Au$_{4}$Y$_{2}$MgCa (R-3m, No. 166) | N12 | electronic DOS in a window of about ±0.4 eV centered on the Fermi energy 0.569 states/eV per atom
CaPtPdGa2 (P4/nmm), neutral Ga-on-Ca antisite, 30-atom cell, from the pure elements | r²SCAN | E$_{f}$ 2.6 eV
Ga$_{3}$Ru$_{2}$Mg$_{3}$ (P-62m, No. 189) | HSE | electronic DOS in a window of about ±0.4 eV centered on the Fermi energy 0.373 states/eV per atom
SiS$_{2}$, two-dimensional crystal | r²SCAN | VBM depth below vacuum 6.8 eV
CuNi$_{6}$Ru (P4/mmm, No. 123) | GGA-PBEsol | lattice parameter along the a axis 3.526 angstrom | c 6.978 angstrom
ZnRh$_{2}$Nb(100) (I4/mmm, No. 139), 4.0 Å thick film | HISS | electronic DOS in a window of about ±0.2 eV centered on the Fermi energy 0.598 states/eV per atom
RbC$_{2}$O$_{2}$ (P-1, No. 2) | r²SCAN | cell parameter along the b axis 6.293 angstrom
spinel Ga$_{2}$ZnO$_{4}$ (Fd-3m, No. 227), substitutional Se impurity at the Zn site, 12.5% Se substitution | r2SCAN+D3(BJ) | calculated largest E$_{g}$ near the Fermi energy 1.496 eV | calculated energy gap between occupied and unoccupied states 1.496 eV
PtY$_{2}$As$_{2}$ (P6$_{3}$mc, No. 186) | HSE | electronic DOS in a window of about ±0.2 eV centered on the Fermi energy 0.060 states/eV per atom
cubic TiSrO$_{3}$ (Pm-3m, No. 221), substitutional Gd impurity at the Sr site, substituted fraction x = 1/8 | TM (remark: doubtful) | total magnetic moment per cell 6.815 Bohr magnetons | largest on-site spin moment 6.702 Bohr magnetons
stibnite Sb2S3 (Pnma), V substituting for Sb (3-fold site), 6.25% V | PBEsol+DMFT | largest long-lived d-shell local moment in the paramagnetic state 2.118 Bohr magnetons | max. d-shell μ$_{inst}$ 2.411 Bohr magnetons
ordered In$_{0.5}$Ga$_{0.5}$S$_{0.5}$Te$_{0.5}$ (P-6m2, No. 187), substitutional P impurity at the Te site, substituted fraction x = 1/8 | PET-OMat-S+D3(BJ) (machine-learned potential) | substitution energy 0.8 eV